DFT results

Formula, Symmetry, System, Method, Remark, Result
TiZr₂HfO₈, I4̄2m, uniaxially strained by -0.8% along [001], PBE, doubtful, me* 2.93 m_e
SnSiO₄, Cmmm, "[001], [010] shear strain component = +2.25%", LDA, -, static k value 12.6
tungsten trisulfide, P4/nmm, -, PBE+D3(BJ), -, a-axis lattice constant 6.311 Å; unit-cell edge length c 5.704 Å; volumetric mass density 4.094 g/cm3; mean nearest-neighbor separation 2.217 Å; shortest W nearest-neighbour distance 2.124 Å; longest W bond length in the first coordination shell 2.310 Å
NbTa₂N₃, R32, "+1.6% (101̄0) biaxial strain, out-of-plane dimension fixed", LDA, -, strain energy 14.56 meV atom⁻¹; mean in-plane normal stress in the tension-positive convention 13.88 GPa
In2GeHfO7, Cm, -3% biaxial strain in the (001) plane, HSE06@PBE, -, theoretical Eg 4.25 eV
W₂AlAgO₈, P2/c, -, optB88-vdW, -, mean atomic volume 11.8 Å3/atom
alpha-LiH₂N, -, -, PBEsol, -, static k value 6.6
BiSb₃S₆, -, "freestanding sheet, uniaxially strained in-plane by +0.5%, normal to a shortest lattice vector", PET-MAD-S 1.6 (machine-learned potential), -, strain energy 0.034 meV atom⁻¹; uniaxial stress (tension positive) 0.065 N/m
Hg2SSe, Cm, -, PBEsol, -, volumetric mass density 7.805 g/cm3; mean nearest-neighbor separation 2.580 Å; a-axis lattice constant 15.72 Å; b-axis lattice constant 4.254 Å; unit-cell edge length c 7.372 Å; cell angle beta (conventional cell) 117.9 deg
Sn₂Co₂CuAg₃, Amm2, uniaxially strained by +1.5% along [100], PBEsol, -, a-axis lattice constant 4.571 Å; b-axis lattice constant 5.671 Å; unit-cell edge length c 9.697 Å; volumetric mass density 9.809 g/cm3; mean nearest-neighbor separation 2.642 Å; shortest Co nearest-neighbour distance 2.397 Å
Sn₂CdMgO₆, R3, -, r2SCAN, -, a-axis lattice constant 5.394 Å; unit-cell edge length c 14.43 Å; volumetric mass density 6.442 g/cm3; mean nearest-neighbor separation 2.068 Å; shortest O nearest-neighbour distance 2.042 Å; longest O bond length in the first coordination shell 2.210 Å
K₃Cl₂Br, I4/mmm, "+3% strain along the [110] axis, no transverse cell relaxation", PET-OMAD-S (machine-learned potential), without LO-TO splitting, highest Γ-point phonon frequency 142 1/cm